DFT results

Calculations on the Asᵢ defect in elemental silicon (Si) (in the q = +1 charge state) with HSE06 (remark: from a small supercell, whose images affect the defect strongly) yield a 5th shortest As–Si interatomic distance of 2.96 Å, a spring constant along the line from arsenic to the 5th closest silicon atom of 1.1 eV/Å², a distance from As to each of its 6th through 7th closest Si neighbors of 3.09 Å and an As–Si stretching force constant for the 6th to 7th nearest Si atoms of 1.0 eV/Å². Calculations on As on N's site in β-Si3N4 (space group P63/m) (6h N site, charge +2, As relaxed off the site, like an interstitial beside a vacancy) with PBEsol yield a closest As···Si contact distance among Si atoms adjacent to As or to its site before relaxation of 2.32 Å, a stretching constant k(As–Si) for the nearest Si among atoms neighboring As or its starting site of 10.9 eV/Å², an arsenic–silicon separation (2nd closest Si atom neighbouring As or its initial position) of 2.34 Å, a spring constant for stretching between arsenic and the 2nd closest silicon atom adjacent to it or to its initial position of 9.1 eV/Å², a closest As···N contact distance among N atoms adjacent to As or to its site before relaxation of 2.45 Å and a stretching constant k(As–N) for the nearest N among atoms neighboring As or its starting site of -0.9 eV/Å².